Calculated properties

EAM (force field) run on D022 Al3Ti, at 3 GPa (remark: doubtful: it relaxed to a cell whose proportions differ from the given one's by over 8%; without LO-TO splitting) finished: highest-frequency Γ mode without LO–TO splitting = 408 cm^-1
DFT-r2SCAN run on PtRhIr2 [I4/mmm, #139] (remark: without LO-TO splitting) finished: highest-frequency Γ mode without LO–TO splitting = 203 cm^-1
Stillinger-Weber (force field) run on Zn2HgSeTe2 [I-4m2, #119] (remark: without LO-TO splitting) finished: highest-frequency Γ mode without LO–TO splitting = 304 cm^-1
GFN1-xTB (tight binding) run on AlIn2P2As [I-4m2, #119] (remark: without LO-TO splitting) finished: highest-frequency Γ mode without LO–TO splitting = 365 cm^-1